crystal & space group & case & method & remark & result & experimental value \\
\hline
barium palladium aluminum silicide (BaPdAlSi2) & I4mm & - & r²SCAN & - & formation energy -0.48 eV per atom & - \\
lutetium silver oxide (Lu3AgO6) & P-1 & - & r²SCAN & doubtful & hole mass (harmonic mean over directions) 1.470 m_e & - \\
zinc-blende aluminium phosphide & F-43m & -1.5% (111) biaxial strain & GGA-PBEsol & - & static dielectric constant 10.4 & unstrained AlP (zincblende, F-43m): static permittivity = 9.8 \\
sodium silver chloride (NaAg2Cl3) & Immm & - & r²SCAN & - & volume 23.1 Å³ per atom & - \\
zinc-blende SiGe & F-43m & at a pressure of 4.5 GPa & HSE06+BSE & - & refractive index at 589 nm with excitons 4.409 & - \\
GaAlBAs3 & P3m1 & at a pressure of 2.5 GPa & r²SCAN & - & lattice constant a 3.769 Å; lattice constant c 9.394 Å; density 4.773 g/cm³; mean distance to the nearest neighbour 2.250 Å; shortest distance from Al to its first shell of neighbours 2.368 Å; longest distance from Al to its first shell of neighbours 2.412 Å & - \\
Ta-W compound TaW5 & Cmmm & at a pressure of 3 GPa & CHGNet 0.3.0 (machine-learned potential) & - & lowest optical phonon at the zone centre (negative if imaginary) 59.55 cm⁻¹ & - \\
SnSi5C6 & P-4m2 & - & r2SCAN+D3(BJ) & - & formation energy -0.14 eV per atom & - \\
InHgBi2As2 & Pm & - & PET-OMat-S (machine-learned potential) & - & bulk modulus 29 GPa & - \\
Ti-Co-Cu compound Ti3Co2Cu & P4/mmm & +3% (001) biaxial strain & rMS-RPBEl & - & net magnetic moment 0.16 μB per atom & - \\
sodium magnesium zirconium sulfide (Na2MgZrS4) & P2/m & - & r²SCAN & - & formation energy -1.72 eV per atom & - \\
lanthanum iron germanide (LaFeGe3) & I4mm & -1.5% (001) biaxial strain & r²SCAN & - & strain normal to the (001) plane 1.148 % & - \\